DFT results

Q: What does DFT (PBEsol) give for the fcc Cu Σ9 (221)[1-10] symmetric tilt GB (pulled along its normal at 0 K with the lateral lattice held, 80-site bicrystal 5.1 Å across at its narrowest with boundaries 12 Å apart, 450 eV cutoff, strain counted from the clean bicrystal's length, tension positive)?
A: The normal stress σ at a strain of 13.5% is 12.8 GPa, the normal stress σ at a strain of 15% is 13.8 GPa and the normal stress σ at a strain of 18% is 12.2 GPa.